Relaxed structures from a DFT study of gaseous YCl3(PMe3); name: trichloro(trimethylphosphine)yttrium

They can include metastable forms and fragments. An ion may have rearranged or come apart. Learned potentials proposed many of the starting structures.

The neutral form of YCl3(PMe3) (3 C, 3 Cl, 9 H, 1 P and 1 Y atoms, singlet), relaxed in ωB97X-D3(BJ):
17
pbc="F F F"
Y -2.574 0.341 0.716
Cl -2.235 2.764 1.01
Cl -3.412 -0.54 -1.428
Cl -2.311 -1.166 2.648
C 1.252 0.483 1.263
P 0.076 -0.014 -0.027
C 0.558 0.94 -1.493
C 0.512 -1.732 -0.42
H 1.062 -0.112 2.169
H 1.09 1.543 1.506
H 2.292 0.335 0.936
H 0.382 2.008 -1.299
H -0.072 0.636 -2.342
H 1.617 0.781 -1.746
H 1.572 -1.821 -0.703
H -0.12 -2.082 -1.249
H 0.312 -2.363 0.458

The cation of YCl3(PMe3) (3 C, 3 Cl, 9 H, 1 P and 1 Y atoms, charge +1, doublet), relaxed in ωB97X-D3(BJ):
17
pbc="F F F"
Y -2.937 0.378 0.828
Cl -1.756 2.497 0.872
Cl -2.784 -0.524 -1.419
Cl -1.828 -1.155 2.345
C 1.181 0.511 1.32
P 0.15 -0.018 -0.044
C 0.448 0.982 -1.497
C 0.401 -1.754 -0.396
H 0.96 -0.094 2.208
H 0.996 1.572 1.534
H 2.235 0.369 1.024
H 0.26 2.038 -1.263
H -0.211 0.656 -2.312
H 1.503 0.848 -1.792
H 1.455 -1.893 -0.693
H -0.259 -2.065 -1.217
H 0.187 -2.349 0.502

The anion of YCl3(PMe3) (3 C, 3 Cl, 9 H, 1 P and 1 Y atoms, charge -1, doublet), relaxed in ωB97X-D3(BJ):
17
pbc="F F F"
Y -2.451 -0.077 1.225
Cl -1.743 2.368 1.402
Cl -2.918 -0.983 -1.114
Cl -4.475 -0.443 2.702
C 1.54 0.512 1.072
P 0.142 -0.112 0.076
C 0.244 0.966 -1.401
C 0.79 -1.687 -0.587
H 1.686 -0.145 1.941
H 1.274 1.514 1.441
H 2.471 0.566 0.484
H -0.028 1.988 -1.101
H -0.494 0.614 -2.136
H 1.251 0.964 -1.851
H 1.751 -1.548 -1.11
H 0.044 -2.098 -1.283
H 0.918 -2.4 0.24

The neutral form of YCl2(PMe3) (3 C, 2 Cl, 9 H, 1 P and 1 Y atoms, doublet), relaxed in ωB97X-D3(BJ):
16
pbc="F F F"
Y 0.589 -2.432 1.544
Cl -0.462 -3.594 -0.367
Cl -0.475 -1.21 3.411
C 0.824 -0.071 -1.669
P 0.238 -0.078 0.051
C -1.558 0.165 -0.087
C 0.847 1.48 0.759
H 0.425 -0.959 -2.18
H 0.499 0.837 -2.199
H 1.922 -0.126 -1.686
H -1.794 1.07 -0.666
H -1.984 0.249 0.923
H -2 -0.714 -0.581
H 1.946 1.463 0.801
H 0.521 2.345 0.162
H 0.463 1.574 1.785

The cation of YCl2(PMe3) (3 C, 2 Cl, 9 H, 1 P and 1 Y atoms, charge +1, singlet), relaxed in ωB97X-D3(BJ):
16
pbc="F F F"
Y -0.156 -2.412 1.509
Cl -1.38 -3.489 -0.229
Cl -1.351 -1.269 3.226
C 1.048 -0.243 -1.566
P 0.241 -0.087 0.049
C -1.44 0.494 -0.301
C 1.063 1.285 0.9
H 0.54 -1.019 -2.158
H 0.996 0.713 -2.108
H 2.104 -0.525 -1.442
H -1.4 1.428 -0.883
H -1.974 0.679 0.643
H -1.986 -0.268 -0.875
H 2.12 1.044 1.086
H 1.01 2.197 0.286
H 0.565 1.472 1.863

The anion of YCl2(PMe3) (3 C, 2 Cl, 9 H, 1 P and 1 Y atoms, charge -1, singlet), relaxed in ωB97X-D3(BJ):
16
pbc="F F F"
Y -1.096 -2.822 -2.131
Cl -2.57 -0.914 -2.763
Cl 0.783 -3.08 -0.505
C 0.513 0.946 -1.124
P 0.026 1.403 0.586
C 1.41 0.618 1.515
C -1.287 0.154 0.886
H -0.331 1.129 -1.807
H 1.362 1.57 -1.446
H 0.798 -0.115 -1.198
H 1.207 0.67 2.596
H 2.344 1.167 1.319
H 1.544 -0.437 1.223
H -2.133 0.34 0.207
H -1.649 0.241 1.923
H -0.922 -0.871 0.718
